Calculated properties

Task: estimate the PBEsol result for Ti3S [P6322] (on the lattice of Zr3S).
Answer: stiffness matrix element C11 -58.59 GPa, stiffness matrix element C12 112.2 GPa, stiffness matrix element C13 13.35 GPa, stiffness matrix element C33 52.25 GPa and stiffness matrix element C44 21.01 GPa

Q: What does SevenNet-l3i5 (machine-learned potential) give for FeHf$_{3}$Sc$_{2}$ [P6$_{3}$/mmc, No. 194]?
A: The stiffness matrix element C11 is 136.1 GPa, the stiffness matrix element C12 is 73.88 GPa, the stiffness matrix element C13 is 55.42 GPa, the stiffness matrix element C33 is 133.5 GPa and the stiffness matrix element C44 is -5.21 GPa.

Task: estimate the PBEsol result for PbZn$_{3}$Te$_{4}$ [P$\bar{4}$3m, No. 215].
Answer: stiffness matrix element C11 51.38 GPa, stiffness matrix element C12 36.48 GPa and stiffness matrix element C44 -0.81 GPa

Q: What does r²SCAN give for TiBa$_{6}$O$_{8}$ [Fm$\bar{3}$m, No. 225] (remark: doubtful: two programs disagree under PBEsol)?
A: The stiffness matrix element C11 is 145.1 GPa.

Task: estimate the SevenNet-0 (machine-learned potential) result for UAu2Ge2 [I4/mmm] (remark: not the ground state).
Answer: stiffness matrix element C11 29.12 GPa, stiffness matrix element C12 167.3 GPa, stiffness matrix element C13 86.83 GPa, stiffness matrix element C33 126.9 GPa and stiffness matrix element C44 16.63 GPa

Q: What does SevenNet-l3i5 (machine-learned potential) give for Ru$_{2}$Nb [P6$_{3}$/mmc, No. 194]?
A: The stiffness matrix element C11 is 214.0 GPa, the stiffness matrix element C12 is 182.2 GPa, the stiffness matrix element C13 is 216.4 GPa, the stiffness matrix element C33 is 291.9 GPa and the stiffness matrix element C44 is -63.19 GPa.

Q: What does PBEsol give for GdOH [R$\bar{3}$m, No. 166] (constrained to the AcOH lattice)?
A: The stiffness matrix element C11 is 60.28 GPa, the stiffness matrix element C12 is 1.15 GPa, the stiffness matrix element C13 is -17.82 GPa, the stiffness matrix element C33 is -70.05 GPa, the stiffness matrix element C44 is 29.87 GPa and the highest spin moment of any atom is 6.781 Bohr magnetons.

Q: What does PET-OMat-S+D3(BJ) (machine-learned potential) give for Mn$_{2}$SrO$_{8}$ [P$\bar{3}$m1, No. 164]?
A: The stiffness matrix element C11 is 49.89 GPa, the stiffness matrix element C12 is 18.09 GPa, the stiffness matrix element C13 is 14.29 GPa, the stiffness matrix element C33 is 21.16 GPa and the stiffness matrix element C44 is -1.04 GPa.